Compound & System & Functional & Remark & Result \\
\hline
CH2CCH2 adsorbed on Ni-terminated δ-Ni2Si(100) (axes b < a < c) precovered with 8.6 SiCl per nm² & 1.05 nm² cell & rev-vdW-DF2 & the layer has a lower arrangement that the search missed & Bader net charge Q_ads 0.01 e; adsorbate-induced work function change -0.01 eV; highest-frequency harmonic mode of the adsorbate 3102 1/cm \\
missing O atom near the interface of Al₂O₃ with 4H-SiC(0001) & 0.5 Å into the amorphous Al2O3 from interface 2, the C face, (000-1), of 4H-SiC against Al2O3, total charge +1, reaction: H in the O vacancy → the vacancy + H on a nearby anion & HSE06 & one path at one site in one model; the reactants have a lower arrangement; not checked against measurements & forward energy barrier 2.35 eV \\
monoclinic ZrO₂(-111) hydroxylated to 4.5 bridged OH groups/nm² & surface O atom (bonded to 2 H and Zr; donating an H bond to Se; 1.0 Å above the adsorbate-free surface's top heavy atom) beside reacted H2Se (split into HSe (on Zr) and H (on O)), surface coverage 0.75 nm⁻² & r2SCAN+rVV10 & other products may be lower & minimum O–H bond length 0.97 angstrom; longest O-H bond distance 0.99 angstrom; length of the O–Zr bond 2.32 angstrom; hydrogen-bond distance from the donated H to the Se acceptor 2.27 angstrom \\
the transition state of the gas-phase protolysis MoOCl3 + CH3CH(CH3)OH → MoO(CH3CH(CH3)O)Cl2 + HCl & doublet path & ωB97X-D3(BJ) & - & incipient H–Cl bond distance 1.37 angstrom; MBO of the forming H–Cl bond 0.77 \\